DFT results

When the neutral Zr vacancy (V_{Zr}) in Ba2ZrS4 in #11 (Zr-rich limit) is calculated with r2SCAN+rVV10, the defect formation energy is 6.44 eV. We ran r²SCAN on the neutral Ga vacancy (V_{Ga}) in SrPdGa3 in #63 (Ga-rich chemical potential, lattice site 4c, frac. coords. [0, 0.66, 0.25]) and found that its defect formation energy is 1.51 eV. We ran r²SCAN on the neutral Ir vacancy (V_{Ir}) in changchengite (BiIrS) (Ir-rich limit) and found that its defect formation energy is 2.16 eV. When the neutral Zn vacancy (V_{Zn}) in chalcopyrite ZnGeAs2 (Zn-rich limit) is calculated with r²SCAN, the defect formation energy is 2.17 eV. When the neutral Zn vacancy (V_{Zn}) in Rh8Zn5B4 in #65 (Wyckoff position 4h (0.15, 0, 0.5), in the Zn-rich limit) is calculated with r²SCAN, the defect formation energy is 1.44 eV. We ran r²SCAN on the neutral Au vacancy (V_{Au}) in SrAu2Sn2 in #129 (2a position, fractional coordinates 0.75, 0.25, 0, gold-rich environment) and found that its defect formation energy is 0.82 eV. When the neutral O vacancy (V_{O}) in rock-salt SrO in #225 (O-rich limit) is calculated with r²SCAN, the defect formation energy is 6.91 eV. We ran r²SCAN on the neutral Fe vacancy (V_{Fe}) in L10 FePd in #123 (Fe-rich limit) and found that its defect formation energy is 1.34 eV. We ran r²SCAN on the neutral N vacancy (V_{N}) in Sr2BN2F in #62 (N-rich chemical potential, lattice site 4c, frac. coords. [0.32, 0.25, 0.73]) and found that its defect formation energy is 3.97 eV. We ran r²SCAN on the neutral Sc vacancy (V_{Sc}) in MgAgAs-type ScAuSn (Sc-rich limit) and found that its defect formation energy is 3.09 eV. We ran r²SCAN on the neutral N vacancy (V_{N}) in gamma-Si3N4 in #227 (N-rich limit) and found that its defect formation energy is 5.64 eV. We ran r2SCAN+rVV10 on a neutral Si vacancy in Ag2HgSiSe4 in I-42m (Si-rich) (remark: ends as another defect, in which one Se atom has moved into the empty site) and found that its defect formation energy is 3.14 eV.